In2MnTeO8 (No. 65) by PBEsol -> maximum site-projected spin moment 2.494 μ_B
RuRh3 (No. 221) by mBEEF (remark: doubtful: it includes the strain energy of another functional's geometry) -> formation energy 0.05 eV per atom
YAl3N4 (No. 221) by HSE06 -> ρ_calc 4.579 g/cm3, mean nearest-neighbor separation 2.172 Å, lattice constant a 4.343 Å, average nearest-neighbor distance around Y (CN = 6) 2.172 Å, average nearest-neighbor distance around Al (CN = 6) 2.172 Å
NbCoGe (No. 62), (001) surface, 7.1 Å thin film by HSE06 (remark: doubtful: it includes the strain energy of another functional's geometry) -> surface energy σ 3.03 J/m2
Ba3In5 (No. 194) by r2SCAN -> mean density of states in a window of roughly ±0.4 eV centred on EF 0.486 states/eV per atom
La2ZnVO6 (R-3) by HSE06 (remark: doubtful) -> calculated largest eigenvalue gap in the neighborhood of the Fermi level 2.770 eV
Ti3Pt2NiGe3 (No. 156), neutral Ti monovacancy (next to 6 Ge, 3 Ni and 1 Pt), 36-atom simulation cell, with respect to the elemental phases by r2SCAN -> formation energy 4.70 eV
Ba3MnSn2O9 (No. 164), neutral Sn monovacancy, 30-atom simulation cell, with respect to the elemental phases by SOGGA (remark: doubtful: it includes the strain energy of another functional's geometry) -> formation energy 8.01 eV
V5Co (Cmmm), (010) surface, 6.1 Å film by PBEsol -> mean density of states in a window of roughly ±0.2 eV centred on EF 1.537 states/eV per atom
Al2GeS (No. 122), (110) surface, 5.9 Å thin film by HSE06 -> electron work function 4.95 eV
Rb4CdZnSn2 (No. 12), Ag-on-Zn substitution, site fraction 1/4 by PBEsol (remark: doubtful: the moment doesn't fit the electron count, so bands are partly filled on this k-mesh) -> total spin moment per cell 0.750 μ_B, maximum site-projected spin moment 0.108 μ_B
TiNi2CuAl2 (Amm2), neutral Al vacancy (next to 4 Al, 2 Cu, 6 Ni and 2 Ti), 24-atom cell by HSE06 -> mean density of states in a window of roughly ±0.4 eV centred on EF 0.417 states/eV per atom
Ba2Ir3O8 (No. 12), Cl-on-O substitution (site 2 of 3), site fraction 1/16 by HSE06 (remark: doubtful: the average over energy may be far from the value at the Fermi level itself, and can even change the other way) -> mean density of states in a window of roughly ±0.4 eV centred on EF 0.191 states/eV per atom
BaPt2Sb2 (No. 12) by OFR2 -> mean density of states in a window of roughly ±0.4 eV centred on EF 0.510 states/eV per atom
Ti2N2S (No. 36), (010) surface, 11.8 Å thin film by r2SCAN -> surface energy σ 1.26 J/m2
BeOsSi (No. 107), (100) surface, 8.9 Å thin film by SG4 -> surface energy σ 3.36 J/m2